Calculated properties

Task: estimate the r2SCAN molecular dynamics result for the recoil ejection of Hf from the surface of reconstruction of clean monoclinic HfO$_{2}$(001) in which S was then put in place of O at 0.9 per nm² (kick along the outward normal to the Hf atom, which has 5 Hf-O and 1 Hf-S bonds to the surface and lies 0.88 Å below the highest atom, 1.06 nm² cell at 0 K, one trajectory after a recoil of 15.38 eV, the departing fragment being the kicked atoms with any ligands that hung on them, less any that have broken away) (remark: may be off, as the trajectory didn't conserve energy well).
Answer: KE_⊥ of the departing fragment at 14.25 fs 13.68 eV, KE_⊥ of the departing fragment at 26.31 fs 11.75 eV, KE_⊥ of the departing fragment at 42.06 fs 9.76 eV, KE_⊥ of the departing fragment at 59.28 fs 8.18 eV, KE_⊥ of the departing fragment at 74.28 fs 6.00 eV and KE_⊥ of the departing fragment at 100.18 fs 3.06 eV